{"compound": "Pt₂NiCd", "space_group": "C2/m", "system": "under biaxial strain of +0.5% in the (010) plane", "method": "DFT (LDA)", "electronic DOS in a window of about ±0.2 eV centered on the Fermi energy [states/eV per atom]": 0.974, "mean carrier speed at the Fermi energy [10⁵ m/s]": 3.362, "E_strained − E_unstrained [meV per atom]": 0.686, "average in-plane stress (tensile positive) [GPa]": 1.622}